## Zn-Zr co-doped h-BN-like AlN (8.33% Zn, 8.33% Zr of cation sites), constrained to be planar, in-plane lattice fixed to that of wurtzite (0001) at +3% biaxial strain, one Al₄₀Zn₄Zr₄N₄₈ special quasirandom structure
r2SCAN+rVV10 results
effective coordination number of N: 4.0
mean bond length of N: 1.919 Å